Calculated properties

Q: What does r²SCAN give for Ru on Mg's site in MgZn7Se8 (F-43m) (an ordered alloy) (remark: this charge state isn't settled)?
A: The distance between Ru and its nearest neighbor Se in the 0 charge state is 2.52 Å and the off-center displacement of Ru (charge state 0) is 0.01 Å.